First-principles data

Within PBEsol, Ti4Ni4SnGeSi2 [Pm, No. 6] is found to have an average distance from Ge to its 9 nearest neighbors of 2.529 Å and an average distance from Sn to its 9 nearest neighbors of 2.628 Å.